Task: estimate the r2SCAN result for Al16 Pt3 Sc4 [P4/mmm, tetragonal].
Answer: shear modulus 58 GPa and Young's modulus 149 GPa

Q: What does r2SCAN give for In3 Mn1 Pt12 [Im-3m, cubic]?
A: The largest atomic moment is 4.16 μB, the magnetisation is 0.23 T, the size of the spin polarisation at Fermi level is 6 % and the lead of parallel spins over the best other order is 12 meV per magnetic atom.

Q: What does HSE06 give for Br1 Ga1 Sc1 [P-3m1, trigonal]?
A: The computed band gap is 0.00 eV.

Task: estimate the r2SCAN result for Ca3MoO6 [R-3].
Answer: mean electron mass 2.37 electron masses

Task: estimate the r2SCAN+rVV10 result for Ge1 Nb4 Ni1 [P4/mcc, tetragonal].
Answer: energy of formation -0.31 eV per atom

Q: What does r2SCAN+rVV10 give for the (114) surface of Mg4 Se1 Te3 [P-4m2, tetragonal]?
A: The surface energy is 0.49 J/m².

Task: estimate the HSE06 result for Cd2Si2SbAs3 [C2].
Answer: net moment 0.00 μB per atom

Task: estimate the Boltzmann equation in r2SCAN, with O's mass set to 26 result for Cd5 Li2 O5 [Amm2, orthorhombic] (temperature: 300, mass of: O, mass: 26.0) (remark: without scattering by electrons; metallic, and in good metals electrons carry most of the heat; the lattice part leaves out scattering by electrons, so may be too high).
Answer: lattice thermal conductivity along b at 300 K by the Boltzmann equation in r2SCAN, with one element's mass changed 3.82 W/(m K) and lattice thermal conductivity along c at 300 K by the Boltzmann equation in r2SCAN, with one element's mass changed 1.59 W/(m K)

Task: estimate the rev-vdW-DF2 result for cesium nitrate [Pmmn, orthorhombic].
Answer: net moment 0.00 μB per atom

Q: What does r2SCAN give for Cd15 Na2 Sr2 [R-3m, rhombohedral]?
A: The density is 6.96 g/cm³, the energy above competing phases is 15 meV/atom, the cohesive energy is 1.34 eV/atom and the states at Fermi level is 0.29 per eV per atom.

Q: What does r2SCAN give for B1 Pd5 [C2/m, monoclinic]?
A: The energy of formation is -0.22 eV per atom.

Q: What does Boltzmann equation in PET-MAD, on a structure that the potential relaxed and DFT didn't give for perovskite calcium titanium oxide [Pnma, orthorhombic] (temperature: 300)?
A: The mean lattice thermal conductivity at 300 K by the Boltzmann equation in a learned potential is 4.49 W/(m K), the lattice thermal conductivity in its best direction at 300 K by the Boltzmann equation in a learned potential is 4.72 W/(m K), the lattice thermal conductivity in its worst direction at 300 K by the Boltzmann equation in a learned potential is 4.19 W/(m K), the ratio of the best direction's lattice thermal conductivity to the worst's at 300 K by the Boltzmann equation in a learned potential is 1.13, the mean lattice thermal conductivity with one isotope of each element at 300 K by the Boltzmann equation in a learned potential is 4.50 W/(m K) and the mean width of the phonons, as a share of their frequency, at 300 K by the Boltzmann equation in a learned potential is 4.52 %.
In the lab, it shows a thermal conductivity of 4.7 W/(m K) (298 K).